| crystal | space group | system | theory | remark | result |
|---|---|---|---|---|---|
| cesium iodide Cs<sub>3</sub>I<sub>2</sub> | R-3m, #166 | - | vdW-DF3-opt2 | - | cell volume per atom 66.8 Å³ per atom |
| ScGaO3 | R-3 | - | r2SCAN | - | formation energy per atom -2.92 eV atom⁻¹ |
| spinel Y<sub>2</sub>MgTe<sub>4</sub> | - | - | r2SCAN | - | calculated density 4.80 g/cc; signed distance to the hull of all other phases (positive above) 9 meV per atom; cohesive energy E<sub>c</sub> 4.23 eV atom⁻¹ |
| AlB2-type ThAl<sub>2</sub>(11-20) surface | - | - | PBE | - | vacuum work function 4.04 eV |
| TiNiSi-type ScRuSi | - | - | PBEsol | - | formation energy per atom -0.92 eV atom⁻¹ |
| F\|Ge1Si1\|H at +0.9% strain with 15×10¹² electrons per cm² | - | - | Our DFT code (LDA, rigid bands) | - | bandgap Stark shift 24 meV |
| Li2PtAs | F-43m | (110) surface | r²SCAN+rVV10 | - | vacuum work function 3.68 eV |
| WAl<sub>12</sub> intermetallic | Im-3, #204 | - | r2SCAN | - | formation energy per atom -0.07 eV atom⁻¹ |
| (111) surface of copper at 100 Pa and 300 °C | - | - | VASP (RPBE) | counted from water less hydrogen | O adsorbate energy 1.02 eV |
| zirconium triselenide (ZrSe<sub>3</sub>) | P2<sub>1</sub>/m, #11 | - | r²SCAN+D4 | - | calculated density 5.59 g/cc |
| Li7Sr2CuN4 | Imm2 | - | r2SCAN | - | net magnetization 0.00 μB/atom |
| arsenic(III) oxychloride (AsOCl) | P4/nmm, #129 | (001) face | band alignment in G0W0 (on r²SCAN's bands) | - | G₀W₀ ionisation potential (IP) 8.70 eV; EA (G0W0) 5.85 eV |